PET-OMat-S (machine-learned potential) run on ZrRuAg2 (P4/mmm) finished: shear modulus (Hill average) = 60.71 GPa, Young's modulus (Hill average) = 159.8 GPa, elastic constant C11 = 212.5 GPa, elastic constant C12 = 152.2 GPa, elastic constant C13 = 101.2 GPa, elastic constant C33 = 187.9 GPa
SOGGA11 run on TiV2TaC4 (R3m) finished: density of states within about 0.2 eV of the Fermi level = 0.464 states/eV per atom
r²SCAN run on BaAgSnSb (Cmcm) finished: density = 6.690 g/cm³, mean distance to the nearest neighbour = 3.027 Å, lattice constant a = 4.881 Å, lattice constant b = 19.82 Å, lattice constant c = 4.986 Å, mean distance from the Ag site to its 5 nearest neighbours = 2.841 Å
r²SCAN run on NbV3Au4 (I4/mmm) (remark: doubtful: the cells may be in different spin or electronic states, so their differences needn't come from the stated change) finished: energy of mixing from NbAu and VAu in the P4/mmm structure = -65.34 meV/atom
HSE06+D3 run on YTeBr (Pmmn), +2% biaxial strain in the (001) plane, other dimensions held finished: mean distance to the nearest neighbour = 2.909 Å, shortest distance from Y to its first shell of neighbours = 2.823 Å, longest distance from Y to its first shell of neighbours = 3.105 Å
r²SCAN run on RbTlS (P3m1) finished: lattice constant a = 4.336 Å, lattice constant c = 6.359 Å, density = 5.162 g/cm³, mean distance to the nearest neighbour = 2.986 Å
r²SCAN run on NiZnAl (Imma) finished: formation energy = -0.33 eV/atom
GGA-PBEsol run on BaTiNb2O8 (P-3m1), +1.5% uniaxial strain along [11-20] (remark: without LO-TO splitting) finished: highest zone-center phonon = 940 cm-1